Calculated properties

substrate-free HfO2 film with a thickness of 8 cation layers, cut parallel to the (101) plane of the polar Pca21 crystal, polar axis: c, supercell: 1×2, negative-to-positive face transfer: 1 O²⁻ per 73 Å²
functional: r2SCAN+rVV10
remark: not checked against measurements
⟨d_bond⟩ in cation layer 1 from the P+ face: 2.039 Å
⟨d_bond⟩ in cation layer 2 from the P+ face: 2.116 Å
⟨d_bond⟩ in cation layer 3 from the P+ face: 2.131 Å
⟨d_bond⟩ in cation layer 4 from the P+ face: 2.131 Å
⟨d_bond⟩ in cation layer 5 from the P+ face: 2.132 Å
⟨d_bond⟩ in cation layer 6 from the P+ face: 2.131 Å

a free-standing (001) film of 4 cation layers cut from tetragonal (P42/nmc) ZrO2, indexed on a 3.6 × 3.6 × 5.2 Å cell, in-plane lattice relaxed, with areas as cut, bare
functional: r2SCAN+rVV10
remark: not checked against measurements; the film left that phase as it relaxed, and what it became depends on the search
avg. bond length (cation layer no. 1 from the surface, top/bottom avg.): 2.072 Å
avg. bond length (cation layer no. 2 from the surface, top/bottom avg.): 2.123 Å

a free-standing (-111) film of 4 cation layers cut from monoclinic (P21/c) Hf0.5Zr0.5O2, Hf and Zr in alternate planes, bare
functional: r2SCAN+rVV10
remark: not checked against measurements
avg. bond length (cation layer no. 1 from the surface, top/bottom avg.): 2.115 Å
avg. bond length (cation layer no. 2 from the surface, top/bottom avg.): 2.133 Å